Computed values

Within r²SCAN, orthorhombic Sn3InO in No. 63 is found to have a formation energy of -0.17 eV per atom. V3Rh3Co2 in Immm (at 8 GPa) was studied in PBEsol, where its lattice constant a equals 3.532 Å, its lattice constant b equals 3.662 Å, its lattice constant c equals 14.85 Å, its density equals 10.02 g/cm³, its mean distance to the nearest neighbour equals 2.472 Å and its shortest distance from Co to its first shell of neighbours equals 2.409 Å.